DFT results

Al4CdAsP3S (space group #6) by PBEsol+D3(BJ) (remark: doubtful: it includes the strain energy of another functional's geometry) → CdAl4P4S–CdAl4As4S mixing energy (R3m endmembers as reference) 2.165 meV per atom